First-principles data

| compound | system | method | remark | result |
|---|---|---|---|---|
| Al(C2H5)2Cp adsorbed on Al-terminated Ni2Al3(10-11) | - | rev-vdW-DF2 | an adsorbate's ring lies on the surface, and has nearly left its metal; some starts fell apart, so it may be short-lived | shortest bond from adsorbate Al to surface Al 2.69 Å; shortest bond from adsorbate C to surface Al 2.08 Å; longest Al-C bond length within the adsorbate 2.47 Å; longest C-C bond length within the adsorbate 1.57 Å |
| AlH(CH3)2 adsorbed on Al-terminated RuAl(100) precovered with 2.5 Me-amd per nm² | 1.61 nm² cell, Me-amd: N,N'-dimethylacetamidinate | rev-vdW-DF2 | - | shortest bond from adsorbate Al to surface Al 2.59 Å; shortest bond from adsorbate Al to surface Ru 2.61 Å; shortest bond from adsorbate C to surface Al 2.38 Å; shortest bond from adsorbate H to surface Al 1.76 Å; longest Al-C bond length within the adsorbate 2.09 Å; Al-H bond length within the adsorbate 1.77 Å |
| Al(N,N'-diisopropylacetamidinate)Cl2 adsorbed on Al-terminated NiAl(100) | iPr-amd: N,N'-diisopropylacetamidinate | rev-vdW-DF2 | - | shortest bond from adsorbate Al to surface Al 2.54 Å; shortest bond from adsorbate C to surface Al 2.15 Å; shortest bond from adsorbate N to surface Al 2.02 Å; shortest bond from adsorbate Cl to surface Al 2.33 Å; longest C-C bond length within the adsorbate 1.54 Å; Al-N bond length within the adsorbate 2.02 Å |